clean AlN(0001)-2×2 with Al adatoms, neutral Sc atom on Al's site, 1.00 nm² cell; r²SCAN+rVV10; mean length of the Sc atom's bonds to the host (in the top atomic layer (a site that bears an adatom)): 2.27 Å; mean length of the Sc atom's bonds to the host (in the top atomic layer (a threefold site)): 2.11 Å; mean length of the Sc atom's bonds to the host (in the third atomic layer): 2.06 Å; mean length of the Sc atom's bonds to the host (in the fifth atomic layer): 2.06 Å
shorted capacitor of wurtzite Al0.67Sc0.33N (0001) on W(110) and under Al(111), 8 cation planes thick, ordered alloy with zigzag chains of the rarer cation, bcc W and fcc Al strained to fit the film, abrupt single-domain model, polarized toward the top interface; PBEsol with a finer k-mesh on r²SCAN+rVV10 geometries (remark: the same calculation in HSE06 missed its lab check); electron barrier (interface that the polarization points away from): 0.68 eV; electron barrier (interface that the polarization points toward): 0.85 eV; hole barrier (interface that the polarization points away from): 2.12 eV; hole barrier (interface that the polarization points toward): 1.96 eV
clean (100) facet of the cubic polymorph of TaN (distorted structure), N atom (bonded to H, C and Si, and to Ta of the surface; one of 2 alike) of intact adsorbed SiH2(NHtBu)2, adsorbed at a surface density of 0.65 × 10¹⁴ per cm²; PBEsol ΔSCF on r²SCAN+rVV10 geometries (remark: its lab check passed, but had no case like this; the thin slab distorts; the surface is metastable, as it has a lower form; the slab is probably too thin, so it may be 0.4 eV off; the hole is probably overscreened in this small cell); core-level N 1s binding energy (from the Fermi level, calibrated to one measured line): 399.86 eV; core-level N 1s binding-energy shift (relative to the substrate's own line): 1.23 eV
SiC (No. 186), As substituting for Si at an a-type threading edge dislocation (TED), 4H, Burgers vector b = 1/3⟨11-20⟩, dislocation line ∥ [0001], (1-100) glide plane, most stable core found, one defect every 10.1 Å along the dislocation; HSE06 on r²SCAN geometries (remark: not checked against measurements); most stable charge state (at the core, Fermi level at mid-gap): 0.00 e; most stable charge state (in the bulk, Fermi level at mid-gap): 1 e; transition level above the bulk valence band (+1/0, at the core): 1.17 eV; transition level above the bulk valence band (0/-1, at the core): 1.57 eV
SiI3OCH3 adsorbed on Si-terminated ZrSi2(021) (c < a < b); detailed balance with unit sticking on r²SCAN+rVV10//rev-vdW-DF2 (remark: the same calculation in rev-vdW-DF2 missed its lab check on binding energies); log10 of the desorption rate constant in s⁻¹ (200 °C): 10.0; log10 of the desorption rate constant in s⁻¹ (300 °C): 11.3; log10 of the desorption rate constant in s⁻¹ (400 °C): 12.2
activated complex through which InCl3 and GeH4 exchange ligands in the gas phase to form InHCl2 and GeH3Cl, on the singlet potential energy surface; ωB97X-D3(BJ); In-Cl distance (breaking bond): 2.45 Å; In-Cl Mayer bond order (breaking bond): 0.57; Ge-H distance (breaking bond): 1.88 Å; Ge-H Mayer bond order (breaking bond): 0.38; In-H distance (forming bond): 1.81 Å; In-H Mayer bond order (forming bond): 0.53
a-InGaZnO (In:Ga:Zn = 3:1:1), O atom (bonded to 1 In, 2 Ga and 1 Zn; to 1 In and 2 Ga without the defect; 2.42 Å from the defect) at an O vacancy holding two H (charge 0; as two H on metals; the missing O was bonded to 2 In and 1 Ga; nearest metals In at 1.8 Å, Ga at 2.0 Å, In at 2.9 Å, Zn at 3.1 Å and In at 3.3 Å); r2SCAN (remark: such values missed their lab check; a learned potential made the glass; includes a lasting rearrangement of the glass); quadrupole coupling C_Q of ¹⁷O: 3.97 MHz; field-gradient asymmetry η: 0.59
HfZrO4 (Pc), Sr on Hf's site next to W on Hf's site, polar orthorhombic phase, Hf and Zr in alternate (001) planes, charge -2, spin 1, about C1 symmetry, nucleus: Sr with 8 O at 2.26 to 3.02 Å, part of the defect, 3.71 Å from the atom with the most spin; r²SCAN on HSE06 geometries; quadrupole coupling eQVzz/h of ⁸⁷Sr: 46.1 MHz; net spin on the atom (in its Voronoi cell): 0.002 electrons